Simulation summary

chalcopyrite MgSiP2 (I-42d), carriers: electrons by HSE06 => HSE06 conduction-band effective mass in the light-mass direction 0.34 mₑ, HSE06 conduction-band effective mass in the heavy-mass direction 0.40 mₑ, assured HSE06 electron DOS effective mass 0.35 mₑ, electron Fermi-surface complexity factor calculated with the HSE06 hybrid functional 1, assured Nv*K* for electrons (HSE06) 1, HSE06 minimum direct CB1–CB2 splitting near the CBM 1.2 eV
(01-15)-oriented CoFe6 surface (R-3m) by r²SCAN => vacuum work function 3.83 eV
RuLuGe2 (Pbam) by r²SCAN => shear modulus μ 86 GPa, Young's modulus (Y) 214 GPa
BiLa4Te3 (I4/mmm) by r²SCAN => D_calc 6.82 g/cm^3, formation energy ΔEcp relative to the most competing phases 0 meV/atom, atomisation energy per atom 4.82 eV/atom, electronic DOS g(EF) 0.59 per eV per atom